Computed values

Task: estimate the transition-state theory on optB88-vdW//r2SCAN+rVV10 result for the reaction [C4H7O]* + MoOCl4 → Cl* + [C4H7O]MoOCl3* at a full inhibitor layer of butanal (bound by butanal → C4H7O* + ½ H2; 4.0 per nm²) on clean W(110) surface (cell footprint 1.48 nm², gas pressure set to 10 Pa) (remark: not checked against measurements; from a constrained structure, not a true saddle; the top may be a constrained point on the way into the layer; with estimated vibrations).
Answer: log10 of the backward rate constant (s⁻¹) at 400 °C 9.2

Q: What does transition-state theory on rev-vdW-DF2//r2SCAN+rVV10 give for the reaction Mo(PhEt)2 → C16H19Mo* + H* (by C-H scission, on the surface's metal atoms; Mo(PhEt)2 = bis(ethylbenzene)molybdenum) at a full inhibitor layer of pyridine (bound by pyridine → C5H4N* + ½ H2; 4.5 per nm²), less one molecule per cell, on bare TiN(100) (1.78 nm² cell, gas at 10 Pa) (remark: not checked against measurements; an unconfirmed saddle; other bonds change too; with estimated vibrations)?
A: The log10 of the backward rate constant (s⁻¹) at 250 °C is -0.6.